Calculated properties

1. strontium cobalt tantalum oxide Sr2CoTaO6 (Fm-3m): PBEsol mean relative phonon linewidth Γ/ω (PBEsol, 300 K) 2.8 %, phonon thermal conductivity κph in the direction where it is lowest, from the Boltzmann equation with the PBEsol functional at 300 K 5.55 W/m·K, lattice thermal conductivity anisotropy κ_max/κ_min at 300 K (PBEsol, BTE) 1.00, κL in the highest-conductivity direction (BTE, PBEsol, 300 K) 5.55 W/m·K, phonon mean free path at 50% cumulative lattice thermal conductivity at 300 K (BTE, PBEsol) 3.8 nm, orientation-averaged κph at 300 K with all elements monoisotopic, from PBEsol Boltzmann transport 5.55 W/m·K
2. LaOS (Cmce): PBEsol mean relative phonon linewidth Γ/ω (PBEsol, 300 K) 2.2 %, phonon thermal conductivity κph in the direction where it is lowest, from the Boltzmann equation with the PBEsol functional at 300 K 3.08 W/m·K, lattice thermal conductivity anisotropy κ_max/κ_min at 300 K (PBEsol, BTE) 2.06, κL in the highest-conductivity direction (BTE, PBEsol, 300 K) 6.34 W/m·K, phonon mean free path at 50% cumulative lattice thermal conductivity at 300 K (BTE, PBEsol) 28.3 nm, orientation-averaged κph at 300 K with all elements monoisotopic, from PBEsol Boltzmann transport 5.14 W/m·K